compound  case  theory  remark  result
O vacancy near the interface of amorphous HfO₂ on monolayer MoS₂  layer: amorphous HfO₂, distance from interface 2: 5.0 Å, bonded atoms: 3 Hf  TASK  one site in one model; one charge is only metastable; the defect moves or rebonds away from this site; not converged with the cell's size; a lower structure may be missing; the same calculation in HSE06 missed its lab check  defect level (+2/+1) above the valence band edge of monolayer MoS₂ 5.81 eV; defect level (+2/0) above the valence band edge of monolayer MoS₂ 4.27 eV
interfacial O-vacancy–NH complex at the a-Al₂O₃/1L-MoS₂ interface  a-Al₂O₃ side of interface 1, d = 1.5 Å  HSE06+D3(BJ)  one site in one model; the glass itself may hold the carrier; this method missed its lab check  defect level (+1/0) above the valence band edge of monolayer MoS₂ 0.15 eV
O vacancy near the interface of amorphous SiO₂ on monolayer MoS₂  a-SiO₂ side of interface 1, d = 1.8 Å  HSE06+D3(BJ)  one site in one model; includes a wider rearrangement of the stack; this method missed its lab check  defect level (+2/0) above the valence band edge of monolayer MoS₂ 0.52 eV